Compound, Symmetry, Method, Lattice constant a [Å], Lattice constant b [Å], Lattice constant c [Å], Density [g/cm³], Mean distance to the nearest neighbour [Å], Β of the conventional cell [°]
In3Se2S, "Cm, No. 8", PBE+D3(BJ), 20.11, 3.987, 9.420, 5.227, 2.599, 115.9